V_N near the SiO$_2$/GaN interface on the polar faces of GaN, d = 1.3 Å into GaN, interface 1: Ga-polar GaN(0001)/SiO$_2$
functional: HSE06
remark: one site in one model; shallow levels aren't counted; the defect moves or rebonds away from this site; includes a wider rearrangement of the stack; its rebonding leaves an atom further out short of a bond
equilibrium trap charge state with the Fermi level at E$_v$ of GaN: 3 e
charge state with the lowest formation energy for E$_F$ at the CBM of GaN: -1 e